DFT results

At the PBEsol level, CuO₃Zn₂ (Cm) shows a mean bond length between the Cu site and its 4 nearest neighbours of 1.956 Å. According to PBEsol, Cu₅Mg₃O₈ (Pm) has a mean bond length between the Cu site and its 4 nearest neighbours of 1.943 Å. At the PBE level, Cu₅MgS₆ (Cm) shows a mean bond length between the Cu site and its 4 nearest neighbours of 2.272 Å. According to rVV10, CuO₂Zn (P2₁/m) has a mean bond length between the Cu site and its 4 nearest neighbours of 1.980 Å. At the PBEsol level, Cd2Cu2S3Se (Cm) shows a mean bond length between the Cu site and its 4 nearest neighbours of 2.313 Å.